First-principles data

MoN (space group Pnma), dissolved La, rich limits set by the pure elements or spontaneous vacancies, ignoring other compounds / PBEsol on r²SCAN geometries (remark: the same calculation in r2SCAN missed its lab check; the perfect host can distort, which makes this less sure; this route is in doubt) / equilibrium activation energy for diffusion by the Mo vacancy mechanism, relative to its most stable site (Mo-rich limit) 3.29 eV / Q (V_Mo mechanism, equilibrium, N-rich, from the most stable site) 2.22 eV
Mo2C (space group Pbcn), dissolved K, rich limits set by the pure elements or spontaneous vacancies, ignoring other compounds / r²SCAN (remark: this method missed its lab check) / equilibrium activation energy for diffusion by the Mo vacancy mechanism, relative to its most stable site (Mo-rich limit) 4.60 eV / Q (V_Mo mechanism, equilibrium, C-rich, from the most stable site) 4.35 eV